First-principles data

Formula, Symmetry, Case, Theory, Remark, Result
2H-MoS2, P63/mmc, C on S's site, DD-RSH-CAM, -, emission bandwidth at 300 K for hole capture by a center of charge -1 0.19 eV
cubic copper, Fm-3m, "foreign Co atom on the (111) crystal face, unreconstructed stepped (332) surface, 11.7 Å wide terraces, close-packed B steps with triangular microfacets, one step-edge Cu replaced by Co every 7.6 Å along the edge", LDA on rescaled PBEsol geometries, -, local magnetic moment on Co 1.4 μ_B
"RuF4(ads) → RuF3(ads) + F(ads) on RuAl(100) (Al termination, C precoverage 7.4 nm⁻²)", -, slab cell with a surface area of 1.07 nm², harmonic transition-state theory on optB88-vdW//rev-vdW-DF2, the same calculation in rev-vdW-DF2 missed its lab check on clean surfaces' barriers; the surface itself rearranges; the layer rearranges into a lower form than its reference; the layer has a lower arrangement that the search missed; counts from the reactant's rearranged layer; the search may have missed a lower arrangement of the layer; further bonds break past the saddle, "log10(k_1/s⁻¹), forward step, T = 200 °C 9.9; log10(k_1/s⁻¹), forward step, T = 300 °C 10.5; log10(k_1/s⁻¹), forward step, T = 400 °C 11.0"
"Si-doped GaAlAs2 (P-4m2, 6.25% of Al sites substituted, 6.8×10²⁰ cm⁻³)", -, "ordered alloy, neutral dopants in a periodic supercell, undoped r2SCAN lattice parameters, without SOC", LAK on r2SCAN geometries, the same calculation in HSE06 missed its lab check, "theoretical electron-induced band gap change in the pristine host (jellium model, equal carrier density) -0.003 eV"
amorphous In-Zn oxide (In:Zn = 2:1), -, "In atom (bonded to 4 O; 2.80 Å from the defect) at interstitial H (charge +1; as a hydroxyl; nearest metals Zn at 2.4 Å, In at 2.6 Å, In at 2.8 Å, In at 2.8 Å and In at 3.4 Å)", HSE06 on r2SCAN geometries, "such values missed their lab check, which had only other elements; a learned potential made the glass; includes a lasting rearrangement of the glass", ¹¹⁵In nuclear quadrupole coupling constant (C_Q) -307 MHz
cation-deficient wurtzite AlN with 2.08% of cation sites vacant to compensate O on 6.25% of anion sites, -, "(0001) film at +3% biaxial strain, Al47N45O3 cell, uniform polarization reversal through the layered hexagonal structure", DFT-r2SCAN, -, P_sp (half the switching charge along c) 116.7 μC/cm2
4H-SiC(0001) surface with each topmost Si atom terminated by one H atom, -, "etch step (*C)2Si(OH)2 + H2O(g) → (*C)Si(OH)3 + *CH (H2O breaking the Si-C back bond; once the site has reacted with 1 H2O), A_cell = 0.98 nm²", rev-vdW-DF2//r2SCAN+rVV10, r2SCAN+rVV10 missed its lab check on barriers; on the hexagonally stacked one of this polytype's two terraces, E_a (from the adsorbed state) 2.26 eV; relative TS energy (separated reactants = 0) 1.87 eV; reverse activation energy 2.28 eV
orthorhombic hafnium oxide, Pca2_1, "Ta dopant on a Hf site next to an Al dopant on a Hf site (Ta(Hf)–Al(Hf)), charge -1, spin 1/2, about C1 symmetry, nucleus: Hf with 7 O at 2.02 to 2.28 Å, 3.42 Å from the atom with the most spin", DFT-HSE06, hardly checked against measurements for such a metal; the electron may be partly the host's own; the isotropic part lacks core polarization, ¹⁷⁷Hf principal hyperfine coupling constant (smallest in magnitude) 12.3 MHz; intermediate-magnitude principal value of the ¹⁷⁷Hf hyperfine tensor 12.5 MHz; ¹⁷⁷Hf HFC principal value A_ii (greatest in magnitude) 13.4 MHz
HfF4(100), -, "ligand transfer F* + CCl4 → Cl* + CFCl3, which hands Cl to a top Hf atom (originally bonded to 6 F), 1.52 nm² cell", HSE06-D3(BJ)//r2SCAN+rVV10, r2SCAN+rVV10 missed its lab check on barriers, E_a from the adsorbed state 0.46 eV; transition-state energy vs. reactants at infinite separation 0.07 eV; reverse activation energy from an intermediate 0.30 eV
the aqueous reaction H2O + Si(OH)3(Si(GeH3)2(SiH3)) → Si(OH)4 + SiH(GeH3)2(SiH3), -, "undissociated molecules at 1 mol/L in pure water, no explicit solvent", r2SCAN-D4/SMD//B3LYP-D4, checked against only a few measurements, G(products) − G(reactants) at 25 °C -109.9 kJ mol⁻¹
oxidative reaction of the HO2⁻ ion with the Ge–Ge linkage of GeH2(GeH3)–GeH3 (a molecular model of germanium) in aqueous medium, -, "etchant 1 mol/L, concerted oxidation, no added explicit water molecules", r2SCAN-D4/SMD//B3LYP-D4, this method missed its lab check; with so few waters the barrier may be far off; ωB97M-V's barriers for Ge and SiGe are far above those from measured etch rates, "effective activation Gibbs energy at 25 °C (maximum rise above the lowest preceding minimum, reactants included) 44.7 kJ mol⁻¹; log10 of the pseudo-first-order Eyring rate constant per bond in s⁻¹ at 25 °C and 1 mol/L etchant 5.0"
atomic Cl adsorbed on Al/Cu-terminated θ-CuAl2(101), -, -, r2SCAN+rVV10//rev-vdW-DF2, the same calculation in rev-vdW-DF2 missed its lab check on binding energies, "ΔG of adsorption at 200 °C and a pressure of 10 Pa, harmonic adsorbate model -3.02 eV; ΔG of adsorption at 300 °C and a pressure of 10 Pa, harmonic adsorbate model -2.81 eV; ΔG of adsorption at 400 °C and a pressure of 10 Pa, harmonic adsorbate model -2.61 eV"